When VW$_{3}$S$_{4}$Se$_{4}$ in No. 187 is calculated with DFT (PBE), the net magnetic moment μ is 0.05 μB per atom.

Experimentally, PtNi3 (Pm-3m) has a saturation moment per atom of 0.38 μB (Cu3Au type (L1_2), ordered, annealed, ordered; extrapolated to 0 K). When Cu3Au-type PtNi$_{3}$ is calculated with DFT (LDA), the net magnetic moment μ is 0.46 μB per atom.

We ran PBE+U on orthorhombic CdNi4O8Sr in Imm2 and found that its net magnetic moment μ is 0.00 μB per atom.

When Co2Ag3Cu in P2/m (at 1.5 GPa) is calculated with DFT (PBE), the net magnetic moment μ is 0.56 μB per atom.

When ReV$_{3}$S$_{4}$Se$_{4}$ in No. 156 (at a pressure of 4 GPa) is calculated with PBE+D3(BJ), the net magnetic moment μ is 0.14 μB per atom.

We ran PBE+U on Co$_{12}$Eu$_{2}$Si$_{7}$ in No. 174 and found that its net magnetic moment μ is 0.54 μB per atom.

We ran DFT (PBEsol) on Rb2CrF6 in Fm-3m and found that its net magnetic moment μ is 0.22 μB per atom.

When TiMg$_{7}$ in No. 225 is calculated with WC, the net magnetic moment μ is 0.19 μB per atom.

When manganese telluride (MnTe) in No. 194 (ε$_{biax}$ = +2% in the (0001) plane) is calculated with WC, the net magnetic moment μ is 0.00 μB per atom.

We ran revPBE on PdPtMn$_{2}$ in No. 123 (remark: not the ground state) and found that its net magnetic moment μ is 2.25 μB per atom.

When MnFeGa2F10 in C2/m is calculated with DFT (r2SCAN), the net magnetic moment μ is 0.64 μB per atom.

We ran optB86b-vdW on dicobalt phosphide (Co$_{2}$P) in No. 225 (lattice parameters set to Ir$_{2}$P values) and found that its net magnetic moment μ is 0.00 μB per atom.

We ran DFT (PBE) on AlV$_{4}$Se$_{8}$ in No. 216 and found that its net magnetic moment μ is 0.38 μB per atom.

When AgCo in No. 156 is calculated with DFT (PBE), the net magnetic moment μ is 0.84 μB per atom.

When Sr3CdFe2O6 in C2/m (+1.6% biaxial strain in the (100) plane) is calculated with PW91, the net magnetic moment μ is 0.58 μB per atom.

When Na2Ti3CrO9 in C2/m is calculated with DFT (r2SCAN), the net magnetic moment μ is 0.13 μB per atom.

When manganese(II) chloride (MnCl$_{2}$) in No. 12 is calculated with DFT (r2SCAN), the net magnetic moment μ is 0.00 μB per atom.

When MnCdTe$_{2}$ in No. 8 is calculated with DFT (PBE), the net magnetic moment μ is 0.00 μB per atom.

When InCo2Sb in P-6m2 is calculated with revPBE, the net magnetic moment μ is 0.42 μB per atom.

When BiVS4 in P2/m (+1.5% uniaxial strain along [010]) is calculated with DFT (LDA), the net magnetic moment μ is 0.00 μB per atom.

We ran DFT (PBE) on MgMnS2 in C2/m (+0.75% shear strain between [001] and [010]) and found that its net magnetic moment μ is 0.00 μB per atom.

We ran AM05 on NiPt$_{2}$Co in No. 47 and found that its net magnetic moment μ is 0.78 μB per atom.

Measurements on unstrained Ni0.75Au0.25 (alloy, Fm-3m) find a saturation moment per atom of 0.32 μB (quenched solid solution, from saturation magnetisation extrapolated to 0 K). When Ni$_{3}$Au in No. 166 (lattice parameters set to AuCu$_{3}$ values) is calculated with DFT (PBEsol), the net magnetic moment μ is 0.47 μB per atom.

We ran DFT (PBE) on Mn2AuZn in P4/mmm (remark: not the ground state) and found that its net magnetic moment μ is 1.89 μB per atom.

We ran DFT (PBE) on AuNi$_{2}$Mn in No. 25 and found that its net magnetic moment μ is 1.19 μB per atom.

We ran DFT (r2SCAN) on Sn$_{2}$MoSe$_{6}$ in No. 12 (remark: not the ground state) and found that its net magnetic moment μ is 0.17 μB per atom.

When TiMoCo4 in P-6m2 is calculated with DFT (LDA), the net magnetic moment μ is 0.26 μB per atom.

We ran r2SCAN+D3(BJ)-ATM on VHfS4 in P2/m and found that its net magnetic moment μ is 0.17 μB per atom.

We ran DFT (PBEsol) on CrTiHfN3 in P3m1 (+2.4% uniaxial strain along [0001], other dimensions held) and found that its net magnetic moment μ is 0.00 μB per atom.

When CrCaNa$_{2}$F$_{7}$ in No. 46 is calculated with PBE+U, the net magnetic moment μ is 0.27 μB per atom.

We ran DFT (PBE) on Mn3FeAs4 in Pm (on the lattice of Mn3FeP4) and found that its net magnetic moment μ is 0.58 μB per atom.

When Sr2Mn2O5 in Pbam is calculated with SCAN (remark: not the ground state), the net magnetic moment μ is 0.89 μB per atom.